DFT results

| Compound | Space group | Case | Theory | Remark | Result |
|---|---|---|---|---|---|
| Pb₃S₂Se | #139 | - | LDA | without LO-TO splitting | highest Γ-point phonon frequency 190 cm⁻¹ |
| Ag₂Cu₃NiSn₂ | #38 | (001) in-plane biaxial strain of +1% | PBEsol | - | average volume per atom 15.2 Å3/atom |
| rhombohedral GeTe | - | (101̄0)-plane biaxial strain: -2.4%, cell clamped out of plane | PBEsol | - | min. optical phonon freq. at Γ (imag. as negative) 58.48 cm⁻¹ |
| BiS₂ | #12 | (001) in-plane biaxial strain of -1% | PBE+D3 | - | average volume per atom 24.2 Å3/atom |
| Sc₂InGaO₆ | #146 | - | SevenNet-l3i5 (machine-learned potential) | - | heat of formation -2.57 eV/atom |
| LaScNb₂O₈ | #82 | uniaxial [001] strain of -3% | PBE | - | computed direct band gap 3.525 eV |
| In2NP | P-6m2 | - | PBE+D3(BJ) | - | Fermi velocity averaged over the Fermi surface 2.286 10⁵ m/s |
| Au₂CuSn₃ | #164 | - | r2SCAN+SOC | - | density of states within about 0.4 eV of the Fermi energy 0.313 states/eV per atom |
| Nb₂WRuO₈ | #35 | (001) in-plane biaxial strain of +1% | PBE | - | strain energy Es 2.856 meV per atom; mean in-plane stress σ∥ (positive = tensile) 4.283 GPa |
| KAgZrS₃ | #63 | - | PET-OMAD-S+D3(BJ) (machine-learned potential) | - | average volume per atom 20.7 Å3/atom |
| NaTiNi2F10 | Fdd2 | - | PBE+U | - | average volume per atom 13.7 Å3/atom |
| MnNiS₂ | #227 | - | MACE-MPA-0 (machine-learned potential) | - | heat of formation -0.36 eV/atom |